DFT results

At the BLYP level, SrPbLa4O8 [Amm2] (remark: doubtful: the cell and its end members may not have kept one structure) shows an energy of mixing from SrLa2O4 and PbLa2O4 in the Cmcm structure of 0.253 meV/atom.